Calculated properties

crystal & space group & case & functional & remark & result \\
\hline
Y$_{2}$TaPt$_{4}$Ge$_{3}$ & C222 & substitutional Fe impurity at the Pt site (site 3 of 3), 1 out of 12 & r2SCAN meta-GGA & - & density of states within about 0.4 eV of the Fermi level 0.586 states/eV per atom \\
Mg3ZnGa4 & Immm & - & DFT (PBEsol) & - & elastic Debye temperature 237.4 K \\
Sc$_{7}$Te & Cmcm & substitutional I impurity at the Te site, 1 out of 4 & DFT (PBEsol) & doubtful: it relaxed to a cell whose proportions differ from the given one's by over 8% & substitution energy 0.8 eV \\
Pd3CuGa2 & P4/mmm & (110) surface, 6.6 Å film & r2SCAN meta-GGA & - & surface energy 1.0 J/m² \\
MgTi4N5 & Immm & neutral Ti-on-Mg antisite, 50-atom cell, from the pure elements & PET-OMAD-S (machine-learned potential) & - & formation energy -1.9 eV \\
ScSb$_{3}$Se$_{3}$Te$_{3}$ & Cm & neutral Te monovacancy (site 1 of 3), 30-atom cell, μ$_{i}$ = μ$_{i}$(pure element) & rVV10 & - & formation energy 1.5 eV \\
Rb2SbF5 & Cmcm & - & DFT-LDA & - & theoretical smallest direct gap 4.830 eV \\
Ga$_{7}$AlAs$_{8}$ & P3m1 & substitutional Se impurity at the As site (site 7 of 8), doped with 12.5% selenium & HSE06 hybrid DFT & - & theoretical widest gap near the Fermi level 0.297 eV; theoretical gap between filled and empty levels 0.000 eV \\
NiSb$_{2}$O$_{6}$ (nickel(II) antimonate) & P4$_{2}$/mnm & - & DFT (PBEsol) & - & density of states within about 0.4 eV of the Fermi level 0.307 states/eV per atom; spin polarisation near the Fermi level -36.77 %; shear modulus (Hill average) 90.04 GPa; Young's modulus (Hill average) 233.2 GPa; elastic constant C11 234.5 GPa; elastic constant C12 161.9 GPa \\
Ta$_{6}$C$_{3}$N & R3 & substitutional B impurity at the C site (site 3 of 3), 1 out of 12 & HSE06 hybrid DFT & - & density of states within about 0.4 eV of the Fermi level 0.331 states/eV per atom \\
Ru$_{2}$CuO$_{6}$ & P4$_{2}$/mnm & (100) surface plane, film thickness 4.5 Å & r2SCAN meta-GGA & - & mean distance to the nearest neighbour 1.848 Å; distance between the film's outermost nuclei 4.258 Å; shortest distance between two atoms 1.787 Å \\
Hf$_{2}$S$_{3}$Se & P2$_{1}$/m & - & rVV10 & - & formation energy -1.6 eV per atom \\
TiS & P-6m2 & Sc substituting for Ti, 1 in 18 & r2SCAN+rVV10+SOC & - & density of states within about 0.4 eV of the Fermi level 0.383 states/eV per atom \\
Ti$_{2}$TaRu$_{6}$Al$_{3}$ & P$\bar{3}$m1 & neutral antisite Ti on the Al sublattice (site 1 of 2), 36 atoms per supercell & HSEsol & - & density of states within about 0.4 eV of the Fermi level 0.451 states/eV per atom \\
Mg$_{4}$Pt$_{2}$GaSi & P$\bar{6}$m2 & neutral Pt monovacancy (next to 3 Ga), 32 atoms per supercell & r2SCAN meta-GGA & - & density of states within about 0.4 eV of the Fermi level 0.200 states/eV per atom \\
YPdTl & P31m & neutral antisite Pd on the Tl sublattice, 27-atom cell, μ$_{i}$ = μ$_{i}$(pure element) & r2SCAN+SOC & doubtful: it includes the strain energy of another functional's geometry & formation energy 0.0 eV \\
Y$_{2}$Pd$_{2}$In & P4/mbm & (100) surface plane, film thickness 15.3 Å & HSE06 hybrid DFT & - & theoretical band gap 0.0 eV \\
Ti$_{2}$Ru$_{4}$PtAl$_{3}$ & R3m & - & r2SCAN+SOC & - & density of states within about 0.2 eV of the Fermi level 0.332 states/eV per atom \\
LaTiPt$_{2}$Zn & I$\bar{4}$m2 & - & DFT (PBEsol) & - & density of states within about 0.2 eV of the Fermi level 1.059 states/eV per atom; shear modulus (Hill average) 15.92 GPa; Young's modulus (Hill average) 45.88 GPa; elastic constant C11 135.1 GPa; elastic constant C12 128.8 GPa; elastic constant C13 113.9 GPa \\
Ba2Ag2Sn & - & (010) film, about 13 Å thick (on the ordered crystal's own axes) & DFT (PBEsol) & - & lattice constant a 9.022 Å; lattice constant b 12.15 Å; mean distance to the nearest neighbour 3.018 Å; height between the outermost atoms 11.27 Å \\
Ca$_{6}$Sn$_{2}$NS & Fm$\bar{3}$m & substitutional Na impurity at the Ca site, 1 out of 18 & DFT (PBEsol) & - & density of states within about 0.4 eV of the Fermi level 0.523 states/eV per atom \\
Bi$_{2}$Sb$_{2}$Se$_{3}$Te$_{3}$ & C2/m & neutral F interstitial defect, 30 atoms per supercell & HSE06+D3(BJ) & - & theoretical widest gap near the Fermi level 0.708 eV; theoretical gap between filled and empty levels 0.000 eV \\
Ir$_{2}$Cu$_{3}$Al$_{5}$ & C2/m & - & r2SCAN meta-GGA & - & density of states within about 0.4 eV of the Fermi level 0.297 states/eV per atom \\
Rh$_{3}$Ni$_{2}$ & I4/mmm & - & r2SCAN+SOC & - & density of states within about 0.4 eV of the Fermi level 1.585 states/eV per atom \\